We ran DFT-r2SCAN on monoclinic manganese titanium sulfide Mn2TiS4 (Cm, No. 8) ((001) biaxial strain, ε = -0.8%) and found that its longest S–neighbour distance in the first coordination sphere is 2.640 angstrom and its lattice strain perpendicular to the (001) planes is 0.674 %. When Sc3SiS2 (Immm) is calculated with DFT-r2SCAN, the longest S–neighbour distance in the first coordination sphere is 2.666 angstrom. We ran DFT-HSE06 on monoclinic CdHg3Mg4S2Se6 (Cm, No. 8) (ε_[010] = +1%, uniaxial) and found that its longest S–neighbour distance in the first coordination sphere is 2.594 angstrom and its mean ε_trans is -0.353 %. We ran r2SCAN+D3(BJ) on triclinic TiSOCl6 (P-1, No. 2) ((001) biaxial strain, ε = -1%) and found that its longest S–neighbour distance in the first coordination sphere is 1.460 angstrom and its lattice strain perpendicular to the (001) planes is 0.829 %. We ran r2SCAN+D3(BJ) on PtTa2S4Se2 (C2/m) (+1.2% uniaxial strain along [010]) and found that its longest S–neighbour distance in the first coordination sphere is 2.594 angstrom and its mean ε_trans is -0.211 %. We ran r2SCAN+D3(BJ) on monoclinic C4H9PO4S (Pc, No. 7) (ε_[001] = +3%, uniaxial) and found that its longest S–neighbour distance in the first coordination sphere is 1.804 angstrom and its mean ε_trans is -1.091 %. We ran r2SCAN+D3(BJ) on monoclinic C6Cl2N2S4 (P2_1/c, No. 14) (2 GPa) and found that its longest S–neighbour distance in the first coordination sphere is 1.726 angstrom and its relative change in volume ΔV/V_0 is -9.871 %. When triclinic C8H12S4 (P-1, No. 2) is calculated with HSE06+D3, the longest S–neighbour distance in the first coordination sphere is 1.610 angstrom. When Ag2Te2S (C2/m) (-3% uniaxial strain along [010]) is calculated with DFT-r2SCAN, the longest S–neighbour distance in the first coordination sphere is 2.673 angstrom and the mean ε_trans is 1.164 %. When monoclinic ordered SnS0.2Se0.8 (C2/m, No. 12) (3 GPa) is calculated with DFT-PBEsol, the longest S–neighbour distance in the first coordination sphere is 2.855 angstrom and the relative change in volume ΔV/V_0 is -4.674 %. We ran DFT-HSE06 on monoclinic Ag2CdSnTeS2Se (Cm, No. 8) (ε_[010] = -1.2%, uniaxial) and found that its longest S–neighbour distance in the first coordination sphere is 2.591 angstrom and its mean ε_trans is 0.382 %. We ran DFT-r2SCAN on triclinic Fe4Sb4Se3S (P1, No. 1) (20 GPa) and found that its longest S–neighbour distance in the first coordination sphere is 2.195 angstrom and its relative change in volume ΔV/V_0 is -11.61 %. We ran r2SCAN+rVV10 on orthorhombic titanium niobium molybdenum sulfide Ti2NbMoS8 (Pmm2, No. 25) and found that its longest S–neighbour distance in the first coordination sphere is 2.480 angstrom. We ran DFT-PBEsol on monoclinic Pt3SSe3Te2 (Cm, No. 8) ((001) biaxial strain, ε = +2%) and found that its longest S–neighbour distance in the first coordination sphere is 2.460 angstrom and its lattice strain perpendicular to the (001) planes is -2.800 %. We ran HSE06+D3 on monoclinic sulphur (S) (C2/c, No. 15) (6 GPa) and found that its longest S–neighbour distance in the first coordination sphere is 2.114 angstrom and its relative change in volume ΔV/V_0 is -27.61 %. We ran r2SCAN+D3(BJ) on monoclinic C12H24MnN6O2S4 (P2_1/c, No. 14) (2 GPa) and found that its longest S–neighbour distance in the first coordination sphere is 1.629 angstrom and its relative change in volume ΔV/V_0 is -9.566 %. When monoclinic Ge4SSe2Te (P2/m, No. 10) (1.5 GPa) is calculated with DFT-r2SCAN, the longest S–neighbour distance in the first coordination sphere is 2.773 angstrom and the relative change in volume ΔV/V_0 is -2.314 %. We ran HSE06+D3 on monoclinic C4S6 (P2_1/c, No. 14) ((010) biaxial strain, ε = -1%) and found that its longest S–neighbour distance in the first coordination sphere is 1.723 angstrom and its lattice strain perpendicular to the (010) planes is 1.117 %. We ran DFT-r2SCAN on orthorhombic indium sulfide In3S4 (Cmmm, No. 65) (ε_[010] = -3%, uniaxial) and found that its longest S–neighbour distance in the first coordination sphere is 2.757 angstrom and its mean ε_trans is 0.860 %. When monoclinic C6H4S4 (P2_1/c, No. 14) (3 GPa) is calculated with r2SCAN+D3(BJ), the longest S–neighbour distance in the first coordination sphere is 1.745 angstrom and the relative change in volume ΔV/V_0 is -13.34 %. When orthorhombic calcium bismuth indium sulfide Ca2BiInS5 (Cmc2_1, No. 36) (4 GPa) is calculated with DFT-HSE06, the longest S–neighbour distance in the first coordination sphere is 3.302 angstrom and the relative change in volume ΔV/V_0 is -6.846 %. We ran DFT-HSE06 on wurtzite-stannite copper cadmium germanium sulfide and found that its longest S–neighbour distance in the first coordination sphere is 2.560 angstrom. We ran DFT-HSE06 on monoclinic magnesium beryllium zinc sulfide MgBeZn4S6 (Cm, No. 8) (ε_[100] = +2%, uniaxial) and found that its longest S–neighbour distance in the first coordination sphere is 2.446 angstrom and its mean ε_trans is -0.574 %. When orthorhombic carbon disulphide (CS2) (Pnma, No. 62) (0.5 GPa) is calculated with HSE06+D3, the longest S–neighbour distance in the first coordination sphere is 1.541 angstrom and the relative change in volume ΔV/V_0 is -9.827 %. When triclinic C8H6N2O2S4 (P-1, No. 2) (6 GPa) is calculated with HSE06+D3, the longest S–neighbour distance in the first coordination sphere is 1.733 angstrom and the relative change in volume ΔV/V_0 is -22.19 %. When monoclinic Al8C2S7O (Cm, No. 8) ((010) biaxial strain, ε = +1.5%) is calculated with DFT-HSE06, the longest S–neighbour distance in the first coordination sphere is 2.401 angstrom and the lattice strain perpendicular to the (010) planes is -0.775 %. When orthorhombic silicon(II) sulfide (SiS) (Cmc2_1, No. 36) (ε_[100] = +1.5%, uniaxial) is calculated with rVV10, the longest S–neighbour distance in the first coordination sphere is 2.190 angstrom and the mean ε_trans is -0.440 %. We ran rVV10 on triclinic C17H13F3O5S (P-1, No. 2) and found that its longest S–neighbour distance in the first coordination sphere is 1.612 angstrom. When C5H4N2O3S2 (P-1) is calculated with r2SCAN+D3(BJ), the longest S–neighbour distance in the first coordination sphere is 1.759 angstrom. We ran DFT-r2SCAN on monoclinic Pb6STe5 (C2/m, No. 12) ((010) biaxial strain, ε = +1%) and found that its longest S–neighbour distance in the first coordination sphere is 3.100 angstrom and its lattice strain perpendicular to the (010) planes is -0.701 %. When monoclinic TiZr2S5Se (Cm, No. 8) ((001) biaxial strain, ε = -2.25%) is calculated with r2SCAN+D3(BJ), the longest S–neighbour distance in the first coordination sphere is 2.574 angstrom and the lattice strain perpendicular to the (001) planes is 1.498 %. We ran DFT-r2SCAN on Ag5SbS4 (C2/m) (+2% uniaxial strain along [100]) and found that its longest S–neighbour distance in the first coordination sphere is 2.957 angstrom and its mean ε_trans is -0.808 %.